* Cl-terminated Si(001)-2×1 (except at the reaction site), reaction SbH3(g) → SbH2* + H* (dissociative adsorption) at the two atoms of one dimer (bare Si and bare Si), 2.36 nm² cell: r2SCAN+rVV10 zero-point correction to the activation barrier (from the adsorbed state) -0.07 eV, zero-point correction to the transition-state energy (relative to the separated reactants) 0.00 eV, zero-point correction to the adsorption energy before reaction 0.07 eV, zero-point correction to the reaction energy (from the separated reactants to the product) 0.09 eV
* B/h-BN (one atom on a free-standing monolayer with a single N vacancy), the relaxed defect's two sides differ, and one is called the upper: RPBE-D3(0) on r2SCAN+rVV10 geometries (remark: barely checked against measurements) binding energy (at its deepest site, against the free atom, positive if bound) 6.42 eV, energy relative to an adatom on the pristine sheet (at its deepest site) -5.85 eV
* gas-phase reaction [ZnBr2]2 → 2 ZnBr2: a collision-limit estimate on ωB97M-V//PBE0-D3(BJ) (remark: not checked against measurements) log10 of an upper bound on the high-pressure rate constant in s⁻¹ (200 °C) 7.6, log10 of an upper bound on the high-pressure rate constant in s⁻¹ (300 °C) 9.1, log10 of an upper bound on the high-pressure rate constant in s⁻¹ (400 °C) 10.3
* amorphous HfO2 with 6.7 OH per nm², tetrakis(dimethylamido)hafnium adsorbed on a full inhibitor layer of ethanol (bound by EtOH + OH* → C2H5O* + H2O; 5.9 per nm²), 1.19 nm² cell: optB88-vdW//r2SCAN+rVV10 (remark: not checked against measurements; one patch of a glass that a learned potential made) molecular adsorption energy (negative if bound) -1.09 eV
* Ge-Si bond oxidation by CH3CO3H(aq) (SiGe under native oxide, cluster model Ge(OSiH<sub>3</sub>)<sub>3</sub>-SiH<sub>3</sub>), 3 further explicit waters, etchant at 1 mol/L, multistep oxidation: LC-ωPBE-D3(BJ)/SMD//B3LYP-D4 (remark: this method missed its lab check; no saddle was found, so a constrained structure stands in for it) Gibbs energy of the first transition state relative to the separated reactants (Si-O forms, 25 °C) 32.8 kJ/mol
* Nb, migration of the Pt<sub>Nb</sub>–V<sub>Nb</sub> pair, path: the lowest for long-range travel: GGA-PBEsol (remark: this method makes the host too soft in shear; an unconfirmed saddle; this method missed its lab check) slope of the migration barrier with tensile biaxial strain in the (110) plane (minimum over orientations) -49 meV/%, slope of the migration barrier with tensile biaxial strain in the (110) plane (maximum over orientations) 40 meV/%, slope of the migration barrier with tensile strain under uniaxial stress along [100] -3 meV/%
* single W adatom on free-standing pristine monolayer 1H-WSe<sub>2</sub> under 6% biaxial tensile strain, at the transition state for passing through: r2SCAN+rVV10 deformation energy of the sheet 5.58 eV
* dissociative electron ionisation of an isolated ZrF(OH) molecule giving neutral Zr(OH), F⁺ and 2 outgoing electrons: ωB97M-V//ωB97X-D3(BJ) (remark: not checked against measurements; a ground state's spin is unsure) thermochemical threshold energy at 0 K 24.00 eV
* methyl-terminated amorphous SiO<sub>2</sub> with residual OH (2.8 Si-CH<sub>3</sub> and 1.4 OH per nm²), a model of SiOCH, reaction O-[C4H12NSi]* + Hf(NMe2)4 → O-Hf(NMe2)3* + [C4H12NSi]NMe2 (Hf(NMe2)4 = tetrakis(dimethylamido)hafnium) at a full inhibitor layer of bis(dimethylamino)dimethylsilane (bound by SiMe2(NMe2)2 + H* → SiC4H12N* + C2H7N; 0.7 per nm²), 1.45 nm² cell, gas at 10 Pa: transition-state theory on ωB97M-V//r2SCAN+rVV10 (remark: not checked against measurements; one patch of a glass that a learned potential made; the slab may have a lower form; with estimated vibrations) log10 of the rate constant of the reaction from the adsorbed state in s⁻¹ (250 °C) -9.6
* tetragonal Ti<sub>2</sub>N (space group P4<sub>2</sub>/mnm, #136), manganese diffusion by exchange with a vacancy, on Ti's site, paired with a vacancy of Ti: RPBE on r2SCAN geometries (remark: the same calculation in r2SCAN missed its lab check) activation energy of diffusion at a fixed vacancy concentration 1.88 eV
* the reaction SiF* + H* → HF* + Si* on Rh(111): rev-vdW-DF2 (remark: not checked against measurements) reaction energy (each species adsorbed separately) 1.98 eV
* tetragonal HfO<sub>2</sub>:Ce (P42/nmc, Ce at 6.25% of cations), clamped to the polar phase's (111) plane at +1% biaxial strain, in its own lowest orientation, one quasi-random Hf30Ce2O64 cell: LDA (remark: not checked against measurements; the tetragonal cell is distorted, and is tetragonal only on average) shortest edge of the pseudocubic cell 5.039 Å, middle edge of the pseudocubic cell 5.052 Å, longest edge of the pseudocubic cell 5.156 Å
* pristine TiN(100), C atom (in C4F5; bonded to 2 C, and to Ti of the surface) of reacted hexafluorobutadiene (split into C4F5 (on Ti) and F (on Ti)), coverage 0.86 per nm²: r2SCAN ΔSCF on r2SCAN+rVV10 geometries (remark: its lab check passed, but had no case like this; other products may be lower) core-level C 1s binding energy (from the Fermi level, calibrated to one measured line) 284.18 eV
* BaCu8P4 (space group I4/m), r2SCAN structure: PBEsol + Boltzmann transport with a constant mean free path (remark: the same calculation in r2SCAN missed its lab check; so anisotropic that a polycrystal's value can lie far from the mean) ordinary weak-field Hall coefficient at 295 K (negative if electron-like) (field along a) 4.08 ×10⁻¹⁰ m³/C, ordinary weak-field Hall coefficient at 295 K (negative if electron-like) (field along c) 1.47 ×10⁻¹⁰ m³/C, ordinary weak-field Hall coefficient at 295 K (negative if electron-like) (averaged over directions) 3.21 ×10⁻¹⁰ m³/C
* 4H-SiC, calcium substitutional on silicon (CaSi), in its lowest form at each charge: DD-r2SCAN (remark: the spin is unsure; not checked against measurements) transition level above valence band (0/-1) 1.28 eV, pressure coefficient of the transition level's height above the valence band (0/-1) 4 meV/GPa, pressure coefficient of the transition level's depth below the conduction band (0/-1) -1 meV/GPa
* adsorbed atomic O on Al-terminated Al<sub>3</sub>Ti(110): rev-vdW-DF2 net Bader charge on the adsorbate -1.65 e, work function change on adsorption (one adsorbate per 1.4 nm²) -0.03 eV, highest harmonic wavenumber of the adsorbate 586 cm-1
* bare (111)-oriented iridium surface, F atom (bonded to Ir of the surface) of the adsorbed product of the step MoF6 → MoF5* + F*, coverage 0.98 per nm²: r2SCAN on r2SCAN+rVV10 geometries (remark: the product may have lower forms) Bader charge of F (ground state) -0.56 e, Bader charge of F (with the core hole, counting its charge) 0.01 e, adsorbate's gain of Bader electrons with the core hole (which overstates the charge transfer) 0.51
* Ge:N (Fd-3m, [N] = 3.4×10²⁰ cm⁻³, 0.781% of Ge sites), periodic array of neutral dopants, at the undoped r2SCAN lattice, no spin-orbit coupling, conduction band edge taken at L: LAK on r2SCAN geometries (remark: not checked against measurements) band velocity relative to the undoped band's (corrected for the array's band folding, conduction band, at the level that one electron per dopant would reach) 0.69, spectral weight kept by the unfolded band (conduction band, at the level that one electron per dopant would reach) 82 %, share of the band on N (conduction band, at the level that one electron per dopant would reach) 3.3 %, share of the band on the replaced atom before doping (conduction band, at the level that one electron per dopant would reach) 0.8 %
* the gas-phase ligand exchange IrF6 + SiH3N(CH3)2 → Ir(N(CH3)2)F5 + SiH3F: r2SCAN-D4//ωB97X-D3(BJ) (remark: not checked against measurements; part of the path wasn't followed, so the barrier may be higher; strong spin-orbit coupling is left out) transition-state enthalpy at 298 K (relative to the separated reactants, doublet path) -6.0 kJ/mol
* adsorbate reaction SiCH3* + H* ⟶ CH4* + Si* on the (0001) surface of cobalt: optB88-vdW//rev-vdW-DF2 (remark: the same calculation in rev-vdW-DF2 missed its lab check) activation barrier from the separately adsorbed reactants 2.22 eV
* amorphous In-Ga-Zn oxide (In:Ga:Zn = 4:1:1), O atom (bonded to 4 In at 2.13 to 2.29 Å) (the higher in coupling of 2 such), defect-free, quenched sample 4: r2SCAN with semicore states (remark: such values missed their lab check; a learned potential made the glass) quadrupole coupling C_Q of ¹⁷O 1.16 MHz
* the 180° domain wall on (110) in tetragonal KNbO3, at -2% biaxial strain across the polar axis: HSE06 on r2SCAN+rVV10 geometries (remark: not checked against measurements; the path didn't fully converge; may not be converged with the cell's length) barrier for the whole wall to move one step 142.8 mJ/m²
* MgO(111) after surface hydroxylation, with 13.1 OH/nm² in bridging positions, Hf atom (in C6H18HfN3; bonded to 3 N, and to 3 O of the surface) of the adsorbed product of the step O-H* + Hf(NMe2)4 → O-Hf(NMe2)3* + HNMe2, coverage 1.09 per nm²: r2SCAN ΔSCF on r2SCAN+rVV10 geometries (remark: not checked against measurements; the product may have lower forms; less sure for a transition metal in a compound) core-level Hf 4f7/2 binding-energy shift (relative to Hf bonded to 4 N in gaseous Hf(NMe2)4) -2.05 eV, initial-state part of the Hf 4f7/2 shift (relative to Hf bonded to 4 N in gaseous Hf(NMe2)4) -1.36 eV, final-state (screening) part of the Hf 4f7/2 shift (relative to Hf bonded to 4 N in gaseous Hf(NMe2)4) -0.69 eV
* Ga<sub>2</sub>O<sub>3</sub> with an amorphous structure, O atom (neighbours Ga at 1.84 Å (which has 4 O), Ga at 1.90 Å (5 O), Ga at 1.91 Å (3 O); 3.06 Å from the defect) at an O vacancy (charge 0; the missing O was bonded to 3 Ga; nearest metals Ga at 1.5 Å, Ga at 1.7 Å, Ga at 2.2 Å, Ga at 3.3 Å and Ga at 3.5 Å): r2SCAN with half a core hole (remark: such values missed their lab check; a learned potential made the glass) shift of the onset of the O K-edge absorption (relative to the same atom without the defect) -0.62 eV, shift of the centroid of the O K-edge absorption (relative to the same atom without the defect) 0.00 eV
* single gas-phase pair of neutral Al and Ar atoms, lowest electronic state found, classical scattering by the repulsive part of the potential, by centre-of-mass energy: scalar-relativistic MP2 (remark: not checked against measurements) momentum-transfer cross section (at 100 eV) 3.28 Å², momentum-transfer cross section (at 300 eV) 1.67 Å², momentum-transfer cross section (at 1000 eV) 0.736 Å²
* gadolinium- and titanium-doped Pca2_1 HfO<sub>2</sub> with the two dopants on 12.5% and 6.25% of the cation sites respectively and 3.12% of the O sites vacant for charge compensation, stress-free, one quasi-random Hf26Gd4Ti2O62 cell, uniform polarization reversal with the polar and spacer layers swapping roles: GGA-PBEsol (remark: not checked against measurements; the polar phase is strongly distorted) switching barrier 54.3 meV per formula unit, energy of the reversed state relative to the start, with the dopants left in place 51.2 meV per formula unit, spontaneous polarization (half the charge switched along c) 38.6 μC/cm²
* Ge(100)-(2×1), with one H on each dimer atom, etch step (*Ge)2(*GeH)GeF + HF(g) + H2O(g) → (*Ge)(*GeH)GeF2 + *GeH + H2O(g) (HF breaking the Ge-Ge back bond, with H2O as the proton's relay), 1.28 nm² cell: rev-vdW-DF2//r2SCAN+rVV10 (remark: not checked against measurements) co-adsorption energy of both molecules before reaction (negative if bound) -1.02 eV, reaction energy (from the separated reactants to the separated products) 0.08 eV, reaction energy (from the separated reactants to the adsorbed products, before desorption) -0.36 eV, desorption energy of the gaseous product 0.44 eV
* bare WC(0001), ending in W, reaction SiMe3(NMe2) → SiC4H12N* + CH3* (SiMe3(NMe2) = (dimethylamino)trimethylsilane), 0.88 nm² cell: RPBE//r2SCAN+rVV10 (remark: r2SCAN+rVV10 missed its lab check on barriers) transition-state energy (relative to the separated reactants) 1.53 eV
* anatase-type TiO<sub>2</sub> with Zr occupying 6 of the Ti sites in 8 formula units, one quasi-random cell, stress-free: LDA (remark: the same calculation in r2SCAN+rVV10 missed its lab check; these methods wrongly put other TiO2 phases below rutile) energy relative to the rutile phase -38.3 meV per formula unit
* O<sub>2</sub>_i molecule in a-In-Ga-Zn-O at an In:Ga:Zn atomic ratio of 1:1:2, charge 0, as a triplet O2 molecule, with O bonded to no metal, and O bonded to Zn at 2.36 Å, Zn at 2.44 Å: r²SCAN (remark: a learned potential made the glass) O-O bond length 1.221 Å, highest harmonic wavenumber of the defect's atoms, with the host held 1464 cm-1, mean Bader charge of that O -0.10 e
* unsupported (11-20) nanosheet of 10 cation layers taken from the wurtzite polymorph of ZnO (P6_3mc), with 1 HCl taken up on each face per 29 Å² cell: r2SCAN+rVV10 (remark: the same calculation in HSE06 missed its lab check; sensitive to the arrangement of H; the k-mesh can miss a band edge) ionisation energy (from the bulk band edge, mean of both faces) 7.16 eV
* oxygen-deficient tetragonal HfO<sub>2</sub> (P42/nmc), 3.12% of O sites vacant with no charge compensation, clamped to the polar phase's (111) plane at +2% biaxial strain, in its own lowest orientation, Hf32O62 cell: r2SCAN+rVV10 (remark: the tetragonal cell is distorted, and is tetragonal only on average) density 10.430 g/cm³, effective polar phonon frequency 224 cm-1